{"formula": "Ga1 Mg11 S4 Se8 (101̄) surface", "sg": "P1", "xc": "r²SCAN", "remark": "may be polar", "surface energy γ [J m-2]": 0.7}
{"formula": "TiAl2Si", "sg": "I-4m2", "case": "(111) surface", "xc": "r²SCAN", "surface energy γ [J m-2]": 1.5}